DFT results

With r²SCAN+rVV10, we obtain for white P [P-1, #2] a density ρ of 1.98 g/cc, an energy above the convex hull of competing phases of 173 meV/atom and an atomization energy per atom of 3.39 eV atom⁻¹. In the lab, P (P-1) shows a density of 1.88 g/cm³ (β white, low-temperature phase, actual measurement temperature unclear). In the lab, P (phase not stated) shows a cohesive energy of 3.43 eV per atom (0 K).

With r2SCAN, we obtain for KHf20Ta6C24Se4 [P2/m, #10] a density ρ of 11.71 g/cc, an energy above the convex hull of competing phases of 42 meV/atom, an atomization energy per atom of 7.76 eV atom⁻¹ and a density of states at the Fermi level of 0.18 per eV per atom.

Calculations on Ag2SnSe3 [Cc, #9] with HSE06 yield a theoretical smallest direct band-gap energy Eg,dir of 1.16 eV and a theoretical SOC-corrected band gap of 1.10 eV. In experiments on Ag2SnSe3 (phase not stated), the band gap is 0.81 eV (293 K, photoelectric measurements).

With the study of a defect (r²SCAN+rVV10, against HSE06's band edges), we obtain for interstitial H in InAl6Sb7 [P63] an E_f(defect) at EF = (EV + EC)/2 for the most favorable chemical potentials of 1.53 eV.

Calculations on Ti13P2S27 [P3, #143] (spin polarization neglected) with HSE06+D3 yield a cell volume per atom of 17.8 Å³ per atom.

With r2SCAN, we obtain for the (112) surface plane of YNi2Si2 [I4/mmm, #139] (spin polarization neglected) an E_surf of 1.81 J m-2.

With BEEF-vdW, on RPBE's structures, we obtain for the (001) surface of KIr2Ge2 [I4/mmm] (slab: large) (remark: relaxed again to a c axis 11% longer than its try's) an E_ads(H) from BEEF-vdW of 0.21 eV, a BEEF-vdW adsorption energy of CO of -0.40 eV and a BEEF-vdW adsorption energy of H relative to that of CO of 0.61 eV.

With r2SCAN, we obtain for the (0001) surface plane of Ti6N7 [P-3m1, #164] (remark: on (0001), O next to Ti, H to N) an adsorption energy ΔE_ads of H2O dissociated into neighboring fragments, calculated with r2SCAN of -1.17 eV.